DFT results

r2SCAN run on InGaZnO4 (amorphous, low density, 5.53 g/cm³), O atom (neighbours Ga at 1.83 Å (which has 4 O), Ga at 1.87 Å (3 O), Zn at 1.90 Å (4 O); 3.48 Å from the defect) at an O vacancy (charge 0; the missing O was bonded to 3 In and 1 Ga; nearest metals In at 1.5 Å, Ga at 1.8 Å, In at 2.6 Å, In at 2.7 Å and Ga at 3.2 Å) (remark: such values missed their lab check; a learned potential made the glass; includes a lasting rearrangement of the glass) finished: quadrupole coupling C_Q of ¹⁷O = 5.61 MHz, field-gradient asymmetry η = 0.55
r2SCAN run on amorphous In-Ga-Zn oxide (In:Ga:Zn = 2:1:1), O atom (bonded to 2 In and 2 Zn; 3.28 Å from the defect) at an O vacancy (charge +2; the missing O was bonded to 4 In; nearest metals In at 2.1 Å, In at 2.5 Å, In at 2.6 Å, In at 2.7 Å and Zn at 3.6 Å) (remark: such values missed their lab check; a learned potential made the glass) finished: quadrupole coupling C_Q of ¹⁷O = 2.37 MHz, field-gradient asymmetry η = 0.41